DFT results

r²SCAN+rVV10 predicts that P on Sn's site in free-standing monolayer 1T-SnS2 (remark: such values missed their lab check) has a charge-state transition level (+/2+) referenced to the VBM of -0.80 eV, a charge-state transition level (+/2+) under the CBM of 2.75 eV, an ε(+2/+1) vs. vacuum of -7.91 eV, a charge-state transition level (0/+) referenced to the VBM of 1.00 eV, a donor ionization energy (0/+) of 0.95 eV and an ε(+1/0) vs. vacuum of -6.11 eV.
HSE06 gives vanadium on W's site in free-standing monolayer WSe2 (2H) under 2% biaxial compression (remark: such values missed their lab check) an acceptor ionization energy (−/0) of 0.62 eV, a charge-state transition level (−/0) under the CBM of 1.53 eV and an ε(0/-1) vs. vacuum of -4.78 eV.